[HSE06 on r2SCAN geometries] amorphous InGaZnO4 (a-InGaZnO4), In atom (bonded to 6 O; 3.17 Å from the defect) at interstitial H (charge -1; as H on metal; nearest metals Zn at 1.8 Å, In at 1.8 Å, In at 2.6 Å, In at 3.2 Å and Ga at 3.3 Å) (remark: such values missed their lab check, which had only other elements; a learned potential made the glass; usually not the lowest form at this charge; includes a lasting rearrangement of the glass): C_Q (e²qQ/h) of ¹¹⁵In = 161 MHz